First-principles data

Crystal & Case & Theory & Remark & Elastic tensor component C11 [GPa] & Elastic tensor component C22 [GPa] & Elastic tensor component C33 [GPa] & Elastic tensor component C23 [GPa] & Elastic tensor component C13 [GPa] & Elastic tensor component C12 [GPa] \\
\hline
polar o-ZrO2 with 6.25% of the cations replaced by La and 1.56% of the O sites left vacant as compensation & (111) film with ε_xx = ε_yy = 0% in the film plane, one quasirandom Zr30La2O63 supercell, monodomain, index 1 for the long axis, index 3 for the polarization direction relative to fluorite & r²SCAN+rVV10 & not checked against measurements & 340 & 352 & 353 & 120 & 106 & 133 \\